Simulation summary

rVV10 run on WSnS₂Te₂ [Cm], 2D form, 1-layer-thick film finished: calculated energy gap = 0.0 eV
MS1 run on BaSrAl₂ [Cmcm], (110) surface plane, thickness t = 4.4 Å (remark: doubtful: it includes the strain energy of another functional's geometry) finished: γ_surf = 0.6 J m⁻²